Calculated properties

formula, symmetry, case, theory, result
ZrKF5(001) surface, Immm, 4.6 Å film, hybrid DFT (HSE06), nearest-neighbor distance averaged over all atoms 2.098 Å; slab thickness between the outermost nuclei 3.871 Å; minimum interatomic distance 1.935 Å
InAg2Y3(101) surface, P4/mmm, 10.3 Å film, DFT (r2SCAN), nearest-neighbor distance averaged over all atoms 3.083 Å; slab thickness between the outermost nuclei 8.828 Å; minimum interatomic distance 2.971 Å
Al2CuAgTe4(100) surface, I-42m, 12.1 Å film, hybrid DFT (HSE06), nearest-neighbor distance averaged over all atoms 2.580 Å; slab thickness between the outermost nuclei 12.65 Å; minimum interatomic distance 2.424 Å
Pt3Rh(11-20) surface, R-3m, 6.9 Å film, DFT (r2SCAN), nearest-neighbor distance averaged over all atoms 2.616 Å; slab thickness between the outermost nuclei 5.274 Å; minimum interatomic distance 2.572 Å
Pd5Ni, P4/mmm, "(110) surface, 3.8 Å film", DFT (r2SCAN), nearest-neighbor distance averaged over all atoms 2.594 Å; slab thickness between the outermost nuclei 1.946 Å; minimum interatomic distance 2.492 Å
AsP, P2/m, "sheet, 2 layers", rVV10, nearest-neighbor distance averaged over all atoms 2.339 Å; thickness excluding van der Waals radii 6.081 Å; mean interlayer d-spacing 4.620 Å
MnMgGe(100) surface, P4/nmm, 7.7 Å film, DFT-PBEsol, nearest-neighbor distance averaged over all atoms 2.524 Å; slab thickness between the outermost nuclei 5.977 Å; minimum interatomic distance 2.393 Å
Zn6AuPt2(010) surface, C2/m, 7.6 Å film, DFT (r2SCAN), nearest-neighbor distance averaged over all atoms 2.594 Å; slab thickness between the outermost nuclei 5.905 Å; minimum interatomic distance 2.558 Å